DFT results

W2Mo2Ni intermetallic in P1, (001) biaxial strain, ε = +1.5%
functional: PET-OMat-S (machine-learned potential)
volume: 15.3 Å³ per atom

HgCd3Zn4Te8 (mercury cadmium zinc telluride) in R3m
functional: PBEsol
calculated band gap: 0.49 eV

Ti3NbNi2 in P4/mmm
functional: PET-OMat-S (machine-learned potential)
shear modulus (Hill average): 24.98 GPa
Young's modulus (Hill average): 70.76 GPa
elastic constant C11: 164.7 GPa
elastic constant C12: 158.4 GPa
elastic constant C13: 112.0 GPa
elastic constant C33: 180.9 GPa

Ba4PdCuZn2 intermetallic in P-6m2
functional: vdW-DF2
density of states within about 0.2 eV of the Fermi level: 0.781 states/eV per atom

TaW5Re intermetallic in Fmm2
functional: LDA
remark: doubtful: it includes the strain energy of another functional's geometry
formation energy: 0.02 eV per atom

BaTa4C6 in P4/mmm
functional: HSE06
remark: doubtful: it includes the strain energy of another functional's geometry
formation energy: 0.60 eV per atom

TaRuGe (tantalum ruthenium germanide) in P-6m2
functional: r2SCAN
elastic Debye temperature: 360.6 K

Sr6ZnAl in Cmmm
functional: HSEsol
calculated band gap: 0.00 eV